First-principles data

Q: What does r2SCAN give for ScZr4Ir2Cu3Sn5 (C2)?
A: The theoretical bandgap is 0.2 eV.

Q: What does HSE06 give for Sr3HgSnS4F4 (C2221)?
A: The theoretical bandgap is 2.7 eV.

Q: What does r2SCAN give for the (010) surface of YCu3S3 (Pnma)?
A: The E_surf is 0.6 J/m^2.

Task: estimate the r2SCAN+rVV10 result for triclinic WO3 (P-1).
Answer: modulus of elasticity in shear 39 GPa and Young's modulus 91 GPa